Computed values

zinc(II) oxide (space group No. 186), interstitially incorporated hydrogen at the (101̄0)-plane IDB* between inversion domains, q = +1
functional: r2SCAN meta-GGA
remark: not checked against measurements
E_seg at the most favorable fault site, negative for attraction to the fault: -0.365 eV

Ru (space group P63/mmc), Ge on Ru's site at the coherent twin boundary on (10-12)
functional: RPBE on r²SCAN geometries
remark: not checked against measurements; the reference site may not be converged
E_seg at the tighter in-plane site of the fault, negative for binding: -0.733 eV

δ-Ni₂Si(100) slab in which one Si atom 0.6 Å below the Ni-terminated surface is replaced by Sb, b < a < c setting, Sb relaxes off-site
functional: rev-vdW-DF2
remark: this method missed its lab check on pure metals
segregation energy relative to the equivalent site 3.5 Å below the surface (negative if this site is favored): -1.86 eV

silicon carbide (space group No. 186), H_i at a (4,1)-type SF on the (0001) plane, 4H stacking, Zhdanov indices ordered towards the Si face, total charge +1 e
functional: r²SCAN (VASP)
remark: not checked against measurements; uncertain by about 0.005 eV from the potential step across the fault
energy of segregation from the guest's lower-energy side of the polar fault to its preferred site within or next to the fault (negative when bound): 0.003 eV

tungsten (space group No. 229), Os_W at the unstable stacking fault along the 1/2[11̄1] slip path on (110)
functional: PBEsol on r²SCAN geometries
remark: not checked against measurements
ΔE_seg (site adjacent to the fault plane, nearest position, negative = segregation favored): -0.656 eV

Co/Si-terminated CoSi(100) slab with N substituted for one of its top-layer Si atoms, nitrogen relaxes away from the ideal site
functional: BEEF-vdW on rescaled rev-vdW-DF2 geometries
remark: the same calculation in rev-vdW-DF2 missed its lab check on pure metals
segregation energy relative to the equivalent site 4.4 Å below the surface (negative if this site is favored): -1.77 eV

gallium(III) nitride (space group No. 216), interstitial copper at an intrinsic stacking fault on the (111) plane, q = +1
functional: PBEsol on r²SCAN geometries
remark: not checked against measurements
minimum segregation energy over sites in the planar fault, for the side of the polar fault on which the defect has the lower energy, negative if bound to the fault: 0.173 eV
dopant segregation energy at the most favorable site near the fault, taken from the side of the polar fault with the lower dopant energy, negative values meaning segregation is favored: 0.012 eV

boron nitride (space group No. 216), B-site C at the (111) ISF, q = +1
functional: r2SCAN meta-GGA
remark: not checked against measurements
dopant segregation energy at the site closest to the fault plane, taken from the side of the polar fault with the lower dopant energy, negative values meaning segregation is favored: 0.052 eV
dopant segregation energy at the most favorable site near the fault, taken from the side of the polar fault with the lower dopant energy, negative values meaning segregation is favored: -0.025 eV

iridium (space group No. 225), Zn_Ir at the unstable stacking fault along the 1/6[112̄] slip path on (111)
functional: PBEsol on r²SCAN geometries
remark: not checked against measurements
ΔE_seg (site adjacent to the fault plane, nearest position, negative = segregation favored): -0.185 eV

scandium trialuminide (space group No. 221), Hf solute atom at an Al lattice site, coherent TB on (111),
functional: PBEsol on r²SCAN geometries
remark: not checked against measurements
ΔE_seg (site adjacent to the fault plane, nearest position, negative = segregation favored): 0.028 eV
ΔE_seg (most favorable site near the fault, negative = segregation favored): -0.092 eV

osmium (space group No. 194), Zn substituting for Os at the I2 intrinsic stacking fault on (0001)
functional: RPBE on r²SCAN geometries
remark: not checked against measurements; the reference site may not be converged
ΔE_seg (site adjacent to the fault plane, nearest position, negative = segregation favored): -0.558 eV

titanium mononitride (space group No. 225), Ru_Ti at the unstable stacking fault along the 1/2[11̄0] slip path on (110)
functional: r2SCAN meta-GGA
remark: not checked against measurements; the reference site may not be converged
ΔE_seg (site adjacent to the fault plane, nearest position, negative = segregation favored): -0.996 eV

copper (space group No. 225), Cu-site Si at the (111) ISF
functional: RPBE on r²SCAN geometries
remark: not checked against measurements
ΔE_seg (site adjacent to the fault plane, nearest position, negative = segregation favored): -0.078 eV

NiAl (space group Pm-3m), Pd on Ni's site at the antiphase boundary on (112), with a shift of 1/2[11-1]
functional: PBEsol on r²SCAN geometries
remark: not checked against measurements
ΔE_seg (site adjacent to the fault plane, nearest position, negative = segregation favored): -0.297 eV

boron arsenide (space group No. 216), Be solute atom at an B lattice site, coherent TB on (111),, rotational twin, charge state -1
functional: r²SCAN (VASP)
remark: not checked against measurements; uncertain by about 0.005 eV from the potential step across the fault
dopant segregation energy at the site closest to the fault plane, taken from the side of the polar fault with the lower dopant energy, negative values meaning segregation is favored: -0.013 eV
dopant segregation energy at the most favorable site near the fault, taken from the side of the polar fault with the lower dopant energy, negative values meaning segregation is favored: -0.027 eV

molybdenum (space group No. 229), Pt solute atom at an Mo lattice site, coherent TB on (112),
functional: PBEsol on r²SCAN geometries
remark: not checked against measurements
ΔE_seg (site adjacent to the fault plane, nearest position, negative = segregation favored): -0.574 eV
ΔE_seg (most favorable site near the fault, negative = segregation favored): -0.618 eV

aluminium phosphide (space group No. 216), Al-site Fe at the (111) ISF, q = 0
functional: r2SCAN meta-GGA
remark: not checked against measurements
ΔE_seg (site adjacent to the fault plane, nearest position, negative = segregation favored): 0.004 eV
ΔE_seg (most favorable site near the fault, negative = segregation favored): -0.010 eV
Δγ per 1% of sites (dilute random solution estimate): 0.1 mJ/m²

Ge (space group Fd-3m), Ga on Ge's site at the coherent twin boundary on (111), charge -1
functional: r²SCAN (VASP)
remark: not checked against measurements
ΔE_seg (site adjacent to the fault plane, nearest position, negative = segregation favored): 0.014 eV
ΔE_seg (most favorable site near the fault, negative = segregation favored): 0.001 eV

ruthenium aluminide (space group No. 221), Mo_Ru at the unstable stacking fault (USF) of the [001](110) slip system
functional: PBEsol on r²SCAN geometries
remark: not checked against measurements; the straight path's top, though a path that relaxes sideways is lower
ΔE_seg (site adjacent to the fault plane, nearest position, negative = segregation favored): -0.421 eV

InSb (space group F-43m), Mn on In's site at the intrinsic stacking fault on (111), charge -1
functional: HSE06 on r²SCAN geometries
remark: not checked against measurements; the cell has little or no gap
dopant segregation energy at the site closest to the fault plane, taken from the side of the polar fault with the lower dopant energy, negative values meaning segregation is favored: -0.001 eV
dopant segregation energy at the most favorable site near the fault, taken from the side of the polar fault with the lower dopant energy, negative values meaning segregation is favored: -0.010 eV

aluminum nitride (space group No. 216), N-site S at the (111) ISF, q = +1
functional: HSE06 on r²SCAN geometries (VASP)
remark: not checked against measurements; uncertain by about 0.02 eV from the potential step across the fault
dopant segregation energy at the site closest to the fault plane, taken from the side of the polar fault with the lower dopant energy, negative values meaning segregation is favored: 0.508 eV
dopant segregation energy at the most favorable site near the fault, taken from the side of the polar fault with the lower dopant energy, negative values meaning segregation is favored: -0.085 eV

indium(III) nitride (space group No. 186), Cu on an interstitial site at the deformation-type I2 stacking fault on (0001), q = +1
functional: HSE06 on r²SCAN geometries
remark: not checked against measurements
minimum segregation energy over sites in the planar fault, for the side of the polar fault on which the defect has the lower energy, negative if bound to the fault: -0.160 eV

aluminum (space group No. 225), Hf_Al at the unstable stacking fault along the 1/6[112̄] slip path on (111)
functional: r2SCAN meta-GGA
remark: not checked against measurements
ΔE_seg (site adjacent to the fault plane, nearest position, negative = segregation favored): -0.191 eV
Δγ per 1% of sites (dilute random solution estimate): -9.6 mJ/m²

rhenium (space group No. 194), O on an interstitial site at the deformation-type I2 stacking fault on (0001)
functional: r2SCAN meta-GGA
remark: not checked against measurements
E_seg at the most favorable fault site, negative for attraction to the fault: -0.050 eV